DFT results

| Crystal | System | Method | Remark | Maximum depth d$_{max}$ of O below the topmost host atom (negative above it) [Å] | Maximum recoil energy E$_{R}$,max over slab atoms [eV] |
|---|---|---|---|---|---|
| fluorinated ($\bar{1}$11) facet of m-HfO$_{2}$ carrying 18.3 F per nm² | one impact of a neutral 5 eV O atom, normal incidence aimed 1.14 Å from F and 1.30 Å from Hf, these being 1.0 Å above and 0.5 Å below the top respectively, slab at 0 K | RPBE molecular dynamics | not checked against measurements; the slab relaxed to another structure in this functional; one trajectory, not a mean | 0.01 | 0.92 |